Simulation summary

Crystal  Space group  Case  Method  Remark  Result
breaking of the Si-N bond by HF2⁻(aq) in SiN_x modeled as the cluster Si(NH2)3-N(SiH3)2  -  3 additional explicit H₂O, etchant at 1 mol L⁻¹, alternative pathway (associative) rather than the lowest found  DLPNO-CCSD(T)/CBS//B3LYP-D4 plus ωB97M-V/SMD solvation  this method missed its lab check; ωB97M-V's Si-N barriers are far below those from measured etch rates  free energy of activation ΔG_act (25 °C, max. rise from reactants or any prior minimum) 94.4 kJ mol⁻¹
gas-phase dissociative electron attachment e⁻ + HfCl3(NMe2) → HfCl3 + NMe2⁻  -  -  CCSD(T)//ωB97X-D3(BJ)  not checked against measurements  thermodynamic threshold (T = 0 K) 3.76 eV
loss of O⁻ from S(O)H2 on gas-phase electron attachment to leave neutral H2S  -  -  B2GP-PLYP-D3(BJ)//ωB97X-D3(BJ)  not checked against measurements  thermodynamic threshold (T = 0 K) 1.30 eV
Al2Ti  Cmmm  antisite Ti on the Al sublattice, site of multiplicity 4 and symmetry m2m, with the a axis shorter than b  PBEsol + dilute-defect thermodynamics  not checked against measurements  Arrhenius formation energy at 300 °C at exact stoichiometry 1.32 eV; effective defect formation energy E_f,eff from the local Arrhenius slope of concentration at 300 °C, off-stoichiometric with 0.2 at.% excess Al 2.44 eV; effective defect formation energy E_f,eff from the local Arrhenius slope of concentration at 300 °C, off-stoichiometric with 0.2 at.% excess Ti 0.20 eV
t-HfO2  -  Si on the Hf site, chemical potentials referenced to the elemental phases  r²SCAN with HSE06 band edges  not checked against measurements  defect formation energy at mid-gap 3.42 eV; thermodynamically stable charge state at E_F = E_VBM + E_g/2 0.00 e
first intermediate in the aqueous cleavage of the Si-N bond of Si(NH2)3-NH2 (a cluster model of silicon nitride) by water (helped by ethylenediamine)  -  3 further explicit waters, etchant at 1 mol/L, associative path; at this point: adduct  B3LYP-D4/C-PCM  -  Si–N(leaving group) distance 1.878 Å; length of the new Si-O bond 1.833 Å; angle between the newly bound group and the leaving group at the reaction center 174 degrees
the gas-phase insertion SiH(CH3)3 + SiH2 → CH3Si(CH3)2SiH3  -  -  PBE0-D3(BJ)//ωB97X-D3(BJ)  -  reaction enthalpy ΔH_r (298 K) -244.7 kJ mol⁻¹
adsorbate-free Mo(110)  -  B atom (in BH2; bonded to 2 H, and to 4 Mo of the surface) of the adsorbed product of the step BH3 → BH2* + H*, surface coverage 0.89 nm⁻²  r²SCAN on r²SCAN+rVV10 geometries  the product may have lower forms  ground-state QTAIM charge of B 0.40 e; net Bader charge of the core-ionized boron atom, core-hole charge included -0.91 e; adsorbate Bader electron gain in the core-hole state (overstates charge transfer) 1.10
*AlH3 + *RhCl3 → *AlH3Cl + *RhCl2 on the mixed Al/Rh-terminated RhAl(110) surface  -  -  RPBE//rev-vdW-DF2  this method puts whole depositions too far uphill  ΔE_rxn (species adsorbed separately) -1.31 eV
splitting of CH3CH(CH3)NC(CH2)NCH(CH3)CH3* into CH3CH(CH3)NCCH2* and CH3CH(CH3)N* on the CoSi2(111) surface with silicon as the outermost layer  -  -  harmonic transition-state theory on rev-vdW-DF2  this method missed its lab check on barriers  log₁₀ of the forward rate constant k_f (s⁻¹) at 200 °C 4.7; log₁₀ of the forward rate constant k_f (s⁻¹) at 300 °C 6.3; log₁₀ of the forward rate constant k_f (s⁻¹) at 400 °C 7.5; log10 of the reverse reaction rate per site in s⁻¹ at unit coverages and 300 °C 4.0
NiSi  Pnma  Ag hopping between interstitial positions, c > a > b  r2SCAN  -  QTAIM (Bader) net atomic charge of Ag at the saddle point -0.39 e; magnetic moment of Ag at the transition state 0.0 μ_B; relaxation volume at the saddle point 23.9 Å^3; closest Ag-Si contact in the saddle-point configuration 2.31 Å; closest Ag-Ni contact in the saddle-point configuration 2.37 Å
non-crystalline Al2O3 layer over a non-crystalline SiO2 underlayer  -  Al atom (bonded to 1 H at 1.62 Å and 4 O at 1.74 to 1.94 Å; bonded to the added H; 1.2 Å into the amorphous Al2O3 from the interface) at interstitial H (charge -1; 0.5 Å into the amorphous Al2O3 from the interface) in a stack  r²SCAN ΔSCF on HSE06 geometries  atoms' shifts narrowly missed their lab check; one small model of the interface; includes a wider rearrangement of the stack; the frozen core made Al's shifts 12% off in test molecules  Al 2p BE shift (reference: mean peak position inside the amorphous Al2O3, defect absent) -0.74 eV
monoclinic Ga2O3  -  Hf on the Ga site adjacent to interstitial H, Cs-symmetric center with net charge 0 at a 6-coordinated gallium position  RPBE at r²SCAN's lattice  -  ⟨d(H–Ga)⟩ (defect H, 2 neighbors, 80-site cell, 1 k-point) 1.825 Å
the reaction Ru(acac)* + O* → Ru(CH3C(O)CHC(CH2)O)* + OH* on Ru(10-11)  -  acac: acetylacetonate  RPBE//rev-vdW-DF2  this method puts whole depositions too far uphill; close to its periodic image, so may depend on the cell's size  ΔE_rxn (species adsorbed separately) 0.19 eV
two-atom system of uncharged H and Zn in free space  -  different orbitals for different spins, lowest state found  scalar-relativistic r²SCAN  -  2M_S at R = 0.25 Å 1; 2M_S at R = 0.3 Å 1; 2M_S at R = 0.35 Å 1; 2M_S at R = 0.4 Å 1; 2M_S at R = 0.45 Å 1; 2M_S at R = 0.5 Å 1
the aqueous cleavage of the Si-O bond of SiF3-OSi(OH)3 (a cluster model of SiO2) by water (helped by NH3)  -  3 further explicit waters, etchant at 1 mol/L, an alternative to the lowest path found, associative path  LC-ωPBE-D3(BJ)/SMD//B3LYP-D4  this method missed its lab check  free energy of activation ΔG_act (25 °C, max. rise from reactants or any prior minimum) 67.2 kJ mol⁻¹
interstitial H near the interface of nitrided SiO2 on the polar faces of 4H-SiC  -  2.1 Å into the 4H-SiC from interface 2, the C face, (000-1), of 4H-SiC against nitrided SiO2, bonded to 1 C at charge +1, bonded to 1 C at charge -1  HISS  one site in one model; the same calculation in HSE06 missed its lab check  trap energy E_T − E_V for the +1/0 transition, with E_V of 4H-SiC 1.36 eV; trap energy E_T − E_V for the 0/-1 transition, with E_V of 4H-SiC 1.96 eV
single Cu adatom at a close-packed step on the Rh(100) surface  -  -  r²SCAN+rVV10  the program warned about an electronic state; the slab's magnetism may be an artefact  E(step foot) − E(terrace) -0.351 eV
a rearranged form of amorphous SiO2 with F, after replacing 1.4 O per nm² by 2 F each  -  1.45 nm² cell  r²SCAN+rVV10  from a provisional projection; one patch of a glass that a learned potential made  ⟨ICOHP⟩ of F–Si bonds, added F bound to 1 Si -9.11 eV; ICOBI bond index of the F–Si bonds, averaged over added F with Si coordination number 1 0.68
aqueous cleavage of the Si-O bond of Si(OSi(OH)3)(OH)2-OSi(OH)3 (a cluster model of SiO2) by water  -  in neat water with 3 additional explicit waters, associative route  LC-ωPBE-D3(BJ)/SMD//B3LYP-D4  this method missed its lab check  free energy of activation ΔG_act (25 °C, max. rise from reactants or any prior minimum) 79.6 kJ mol⁻¹; decadic logarithm of the Eyring–Polanyi rate per bond in s⁻¹ at 25 °C in neat water -1.2
A-La2O3  -  Al on the La site, ground-state structure at each charge state q  r2SCAN  not checked against measurements  V_rel (q = 0) -4.3 Å^3; strain derivative of the formation energy in charge state 0 under tensile biaxial strain in the (001) plane 227 meV/%; dE_f/dε (uniaxial stress ∥ [100], tensile ε > 0, q = 0) 43 meV/%
wurtzite-type AlN with indium on 16.7% of the cation sites, filling adjoining basal planes sequentially  -  fully relaxed Al40In8N48 supercell  HSE06  this method missed its lab check  calculated energy band gap (counting any defect levels) 3.6 eV
amorphous SiC:H with a hydrogen content of 42 at.% (simulation cell Si40C44H60)  -  one HF molecule, diffusion bottleneck in a single cell, Si9C9 ring, centred 1.58 Å from the closest atom of the pristine glass, closest contact H···H at 1.51 Å  rev-vdW-DF2 on r²SCAN+rVV10 geometries  not checked against measurements; the glass is a bond-switching model  activation energy for permeation, from the gas phase to the top of the easiest path through the glass 0.80 eV; percolation barrier for diffusion through the glass, measured from the deepest site 1.20 eV
amorphous In-Ga-O with In:Ga = 1:2  -  In atom (bonded to 5 O and 1 H; to 5 O without the defect; 2.12 Å from the defect) at an O vacancy holding one H (charge +1; as H on metal; the missing O was bonded to 4 In; nearest metals In at 2.1 Å, In at 2.2 Å, In at 2.3 Å, Ga at 3.3 Å and In at 3.6 Å)  r2SCAN  not checked against measurements; a learned potential made the glass; without the cell's charged background, about 0.2 eV higher per unit of positive charge; with the core hole its sign may differ  initial-state indium 1s core-electron binding energy minus its mean value in the film without defects 0.20 eV; initial-state In 1s core-level shift (CLS) from the same atom's binding energy in the pristine structure 0.40 eV
reaction of aqueous [LaF(H2O)8]2+ with F- to form [LaF2(H2O)6]+ and 2 H2O  -  -  PBE0-D3(BJ)/SMD//B3LYP-D4 with no outer waters  the same calculation in ωB97M-V/SMD missed its lab check; the method's mean absolute error on like measurements is 8.8 log units  log stability constant (log₁₀ K) at 25 °C 14.6
antiparallel bilayer PtSe2 with AbC AcB stacking  -  biaxial strain ε = +4%, site order: bottom to top, uppercase = anion  HSE06 on r²SCAN+rVV10 geometries  not checked against measurements  VB maximum position w.r.t. the vacuum above the slab (at 0.21 of the Γ→K segment) -5.470 eV; proportion of the valence-band-edge state localised in layer 1 from the bottom 52 %; proportion of the valence-band-edge state localised in layer 2 from the bottom 48 %; conduction-band minimum E_CBM at fractional position 0.50 along Γ→M, with the vacuum level above set to zero -4.574 eV; CBM weight on layer 1 from the bottom 46 %; CBM weight on layer 2 from the bottom 54 %
one W atom on a free-standing octahedral (1T) PtS2 monolayer missing one S atom from the upper face and a nearest S atom from the lower face  -  where the adatom comes to rest  r²SCAN+rVV10  this method missed its lab check  distance of the atom from the monolayer mid-plane 0.40 Å
gas-phase dissociative ionization e⁻ + Sn(tBu)(NMe2) → Sn(tBu) + NMe2⁺ + 2 e⁻  -  -  r²SCAN-D4//ωB97X-D3(BJ)  not checked against measurements; a ground state's spin is unsure; the ion is taken intact, though it has a lower isomer  thermodynamic threshold (T = 0 K) 11.11 eV
Si-I  -  Bi on a lattice site adjacent to a Si interstitial, Cs geometry, charge q = 0  r2SCAN  further local modes may be missing  minimum Si–Si distance at the defect (64-site cell, 1 k-point) 2.266 Å; total magnetic moment (spin contribution) 1 μ_B
gas-phase reaction Ba(acnac)2 → Ba(acnac) + acnac  -  acnac: 4-methylamino-3-penten-2-onato  CCSD(T)//PBE0-D3(BJ)  not checked against measurements  enthalpy of bond dissociation at 298 K 419.1 kJ mol⁻¹
formation of the Rh(CO)2⁺/F⁻ ion pair in electron collisions with free RhF(CO)2 molecules  -  -  CCSD(T)//ωB97X-D3(BJ)  not checked against measurements; a ground state's spin is unsure  thermodynamic threshold (T = 0 K) 8.93 eV
adsorbate-free Cu(111)  -  Cl atom (bonded to Zn, and to Cu of the surface; one of 2 alike) of intact adsorbed ZnCl2, surface coverage 1.14 nm⁻²  r²SCAN ΔSCF on r²SCAN+rVV10 geometries  not checked against measurements; at best metastable, as a reacted form is lower  Cl 2p3/2 binding energy plus the adsorbate-free surface's work function minus the 2p3/2 binding energy of Cl bonded to Zn in gaseous ZnCl2 -3.25 eV; Cl 2p3/2 binding-energy shift excluding final-state relaxation, relative to Cl bound to Zn in gaseous ZnCl2 and aligned to the vacuum level by adding the adsorbate-free work function -0.13 eV; core-hole screening part of the Cl 2p3/2 CLS relative to Cl bonded to Zn in an isolated ZnCl2 molecule, with the pre-adsorption surface work function added to the binding energy -3.12 eV